When B-doped wurtzite AlN with B on 8.33% of cation sites ((0001) epitaxial film, +1% biaxial strain, alloy modeled by one Al44B4N48 SQS) is calculated with r²SCAN+rVV10 (remark: not checked against measurements), the low-frequency dielectric constant for E ⊥ c, clamped cell is 8.40 and the static dielectric constant parallel to c at constant strain, ε∥^S is 9.76.
We ran optB88-vdW//r²SCAN+rVV10 on the reaction [C4H7O]* + Ru(tmm)(CO)3 → [C4H7O]Ru(tmm)(CO)2* + CO (Ru(tmm)(CO)3 = tricarbonyl(trimethylenemethane)ruthenium) at a full inhibitor layer of butanal (bound by butanal → C4H7O* + H*; 3.8 per nm²), less one molecule per cell, on bare C54-phase TiSi2(001) (1.57 nm² periodic slab model) (remark: not checked against measurements; a spectator ligand has slipped on or left its metal; the slab has a lower form) and found that its ETS − E(separated reactants) is 0.73 eV, its activation energy from the adsorbed state is 1.61 eV and its E(adsorbed products) − E(separated reactants) is 0.70 eV.
When a Ga atom (bonded to 4 O; to 5 O without the defect; 2.52 Å from the defect) at an O vacancy (charge +2; the missing O was bonded to 2 In, 1 Ga and 1 Zn; nearest metals Zn at 1.9 Å, In at 2.3 Å, In at 2.5 Å, Ga at 2.5 Å and Ga at 3.6 Å) in amorphous In-Ga-Zn oxide (In:Ga:Zn = 10:1:1) is calculated with r2SCAN meta-GGA (remark: such values missed their lab check; a learned potential made the glass), the ⁷¹Ga NMR quadrupolar coupling parameter C_Q is 21.8 MHz and the asymmetry parameter η of the electric field gradient tensor is 0.68.
When the aqueous conversion of [Hf(SO4)(OH)2(H2O)3] (distorted octahedral, singlet, ligand bound by 1 sulfuryl O) to [Hf(SO4)(OH)2(H2O)2] (octahedral, singlet, ligand bound by 2 sulfuryl O) (balanced by liquid water; ligand, in any protonation state: sulfate) is calculated with LC-ωPBE-D3(BJ)/SMD//B3LYP-D4 with no outer waters (remark: not checked against measurements), the standard Gibbs energy change at 25 °C is 4.3 kJ mol⁻¹.
When the reaction W(CO)2* → W(CO)* + CO* on W(110) is calculated with r²SCAN+rVV10//rev-vdW-DF2 (remark: this method puts whole depositions too far uphill), the surface reaction energy ΔE, each adsorbate in its own cell is 0.82 eV.
When disorder due to antisite defects in vanadium trialuminide (No. 139) (D0₂₂ long-range order S = 0.00, where S = 1 is the ordered compound and S = 0 the random solid solution) is calculated with DFT (PBEsol) (remark: a cell changed shape, which a film might not allow), the shortest V–V distance is 2.48 Å, the shortest V–Al distance is 2.56 Å and the shortest Al–Al distance is 2.59 Å.
When an O atom (neighbours Zn at 2.03 Å (which has 4 O), Zn at 2.06 Å (4 O), Zn at 2.11 Å (5 O), In at 2.38 Å (6 O)) in a-InZnO (In:Zn = 1:2) (pristine, quenched model 1) is calculated with r2SCAN meta-GGA (remark: not checked against measurements; a learned potential made the glass), the O 1s BE shift (initial state only) vs. mean O BE of the defect-free film is 0.26 eV.
We ran HSE06 hybrid DFT on interstitial O in a stack of orthorhombic Hf0.5Zr0.5O2 between W(001) electrodes with 6.0 more O per nm² (3.0 Å deep in the electrode from interface 1, areal density 7.5×10¹³ cm⁻²) (remark: one site in one model; includes a wider rearrangement of the stack; not checked against measurements) and found that its ΔEf at the gate-electrode Fermi level, O2 molecules as reference is 0.29 eV.
When α-PbO2-type TiO2 with 1 N for O and 1 F for O in 8 formula units (lowest arrangement found, stress-free) is calculated with DFT-LDA (remark: the same calculation in r2SCAN+rVV10 missed its lab check; these methods wrongly put other TiO2 phases below rutile; the α-PbO2-type cell's phonons weren't tested), the E − E_rutile is -18.0 meV per formula unit.
When one Ir atom on free-standing monolayer 1T-ZrS2 with two S vacancies, one in each face and as close as they can be (where it lands, in a periodic sheet of 46 atoms) is calculated with HSE06+rVV10 on r²SCAN+rVV10 geometries (remark: the spin state depends on the k-mesh), the energy of the highest occupied state referenced to the atom-side vacuum level is -5.23 eV and the LUMO level, with the atom-side vacuum level as zero is -4.86 eV.
When an extra Ru atom in amorphous Cu50Zr50 (relaxed from the largest voids, mean over sites) is calculated with r2SCAN meta-GGA (remark: not checked against measurements; a learned potential made the glass; some hops end in hardly any well), the E_sol at the saddle point of the easiest hop, referenced to bulk Ru is 0.06 eV.
We ran r2SCAN meta-GGA on single-layer GeS with the SnS-type structure (at -4% biaxial strain, in a form with the polar displacement turned along the zigzag axis, on the polar form's lattice) (remark: not checked against measurements; the gap closes away from the polar form, so it's sensitive to the k-mesh) and found that its energy relative to the polar phase is 804.48 meV per 4-atom cell.